PET-MAD-S 1.6 (machine-learned potential) gives Ti4N3 (space group Cmmm) a lowest q = 0 optical phonon frequency ν_opt (minus sign if imaginary) of 215.0 cm⁻¹. DFT (PBEsol) predicts that tetragonal CaAu4Bi4 (space group I4/m) has a lowest q = 0 optical phonon frequency ν_opt (minus sign if imaginary) of 31.05 cm⁻¹. SevenNet-0 (machine-learned potential) predicts that tetragonal Sr2IrCoSi2 (space group P-4m2) (remark: doubtful: it relaxed to a cell whose proportions differ from the given one's by over 8%) has a lowest q = 0 optical phonon frequency ν_opt (minus sign if imaginary) of 77.87 cm⁻¹. HSE06 hybrid DFT predicts that Au2TaSe (space group R-3m) has a lowest q = 0 optical phonon frequency ν_opt (minus sign if imaginary) of -28.12 cm⁻¹. PET-OMAD-S (machine-learned potential) predicts that tetragonal LaZnAlGaSn (space group P4mm) has a lowest q = 0 optical phonon frequency ν_opt (minus sign if imaginary) of -39.64 cm⁻¹. SevenNet-0 (machine-learned potential) gives rhombohedral In3Al4As4Sb3 (space group R3m) a lowest q = 0 optical phonon frequency ν_opt (minus sign if imaginary) of 21.69 cm⁻¹. DFT (PBEsol) gives tetragonal Pt8Ag (space group I4/mmm) a lowest q = 0 optical phonon frequency ν_opt (minus sign if imaginary) of 19.66 cm⁻¹. DFT (PBEsol) predicts that Ge7Si (space group P-4m2) (+2% uniaxial strain along [100], other dimensions held) has a lowest q = 0 optical phonon frequency ν_opt (minus sign if imaginary) of 67.19 cm⁻¹. DFT (PBEsol) predicts that tetragonal LiIn3P2Te2 (space group P-4m2) has a lowest q = 0 optical phonon frequency ν_opt (minus sign if imaginary) of 33.04 cm⁻¹. SevenNet-0 (machine-learned potential) predicts that hexagonal CaCdSn (space group P6_3/mmc) has a lowest q = 0 optical phonon frequency ν_opt (minus sign if imaginary) of -65.69 cm⁻¹. SevenNet-l3i5 (machine-learned potential) predicts that tetragonal ZrHf4Co (space group P4/mmm) has a lowest q = 0 optical phonon frequency ν_opt (minus sign if imaginary) of 27.82 cm⁻¹. DFT (PBEsol) gives orthorhombic CaHfN2 (space group Pmmn) a lowest q = 0 optical phonon frequency ν_opt (minus sign if imaginary) of -31.60 cm⁻¹. DFT (PBEsol) gives Li2Ta2SeS3 (space group P3m1) a lowest q = 0 optical phonon frequency ν_opt (minus sign if imaginary) of 45.67 cm⁻¹, a mean electronic dielectric constant ε∞ of 11.79 and a zero-frequency electronic refractive index (directional average) of 3.434. PET-OMat-S (machine-learned potential) gives tetragonal Y3Rh2Au (space group P4/mmm) a lowest q = 0 optical phonon frequency ν_opt (minus sign if imaginary) of 50.90 cm⁻¹. DFT (PBEsol) predicts that tetragonal AgCuZnSiTe4 (space group I-4) has a lowest q = 0 optical phonon frequency ν_opt (minus sign if imaginary) of 38.79 cm⁻¹. PBEsol+D3(BJ) predicts that rhombohedral arsenic (+1.2% (0001) biaxial strain) has a lowest q = 0 optical phonon frequency ν_opt (minus sign if imaginary) of 141.7 cm⁻¹. PET-OMat-S (machine-learned potential) predicts that hexagonal CuCo5Ge3 (space group P6_3/mcm) has a lowest q = 0 optical phonon frequency ν_opt (minus sign if imaginary) of 19.18 cm⁻¹. PET-OMat-S (machine-learned potential) gives inverse perovskite La3InN (+4.5% (001) biaxial strain) a lowest q = 0 optical phonon frequency ν_opt (minus sign if imaginary) of 66.48 cm⁻¹. PET-OMAD-S (machine-learned potential) gives rhombohedral ordered GaP0.4As0.4Sb0.2 (space group R3m) a lowest q = 0 optical phonon frequency ν_opt (minus sign if imaginary) of 37.57 cm⁻¹. PET-OMAD-S (machine-learned potential) gives rhombohedral Ge7STe6 (space group R-3m) a lowest q = 0 optical phonon frequency ν_opt (minus sign if imaginary) of -86.78 cm⁻¹. MACE-MPA-0 (machine-learned potential) predicts that monoclinic Na2YScTe4 (space group P2/m) has a lowest q = 0 optical phonon frequency ν_opt (minus sign if imaginary) of 51.64 cm⁻¹.